Computed values

Compound & Symmetry & experiment & Method & Result \\
\hline
PbWO₄ & I4₁/amd & PbWO4 (I41/a): electronic permittivity 4.3 (single crystal, in the basal plane, 293 K, infrared reflectivity oscillator fit); PbWO4 (stolzite, I41/a): refractive index 2.269 (at 589 nm), size of the birefringence 0.08 (at 589 nm) & PBEsol & wavenumber of the lowest-lying optical phonon at the Brillouin zone centre (negative if imaginary) 46.63 cm^-1; mean clamped-ion dielectric constant 4.189; zero-frequency electronic refractive index (directional average) 2.047; Δn (ne − no) 0.202 \\
Na₂TlSbO₄ & I-42m & - & SevenNet-l3i5 (machine-learned potential) & wavenumber of the lowest-lying optical phonon at the Brillouin zone centre (negative if imaginary) 51.56 cm^-1 \\